Computed values

| Crystal | Method | Interfacial work of separation [J m⁻²] | Shortest interatomic distance across the interface [Å] | Interface dipole potential step ΔV [eV] |
|---|---|---|---|---|
| orthorhombic AlTaO4(010) covered by rhombohedral AlF3(10-14) | r2SCAN+rVV10 | 1.45 | 1.76 | 2.93 |